[r2SCAN on r2SCAN+rVV10 geometries] amorphous InGaZnO4 bearing 6.9 OH groups per square nanometer, surface Ga atom (bonded to 3 O, and to C of the adsorbate; 1.0 Å below the adsorbate-free surface's top heavy atom) beside reacted GaMe3 (split into C2H6Ga (on O) and CH3 (on Ga)), surface coverage 0.86 nm⁻² (remark: one small patch, and a learned potential made the glass; the surface is metastable, as it has a lower form; other products may be lower): ground-state Bader charge of Ga = 1.69 e, q_Bader(Ga) with the core hole (hole charge included) = 2.04 e
[RPBE-D3//r2SCAN+rVV10] atomic F adsorbed on dried amorphous SiO2, with strained, exposed Si and 1.4 free OH per nm², coverage of 0.69 nm⁻² (remark: the same calculation in r2SCAN+rVV10 missed its lab check; one small patch, and a learned potential made the glass; the surface is metastable, as it has a lower form): adsorption energy E_ads (negative = exothermic) = -3.03 eV, adsorption energy referenced to half a gas-phase F2 molecule = -2.05 eV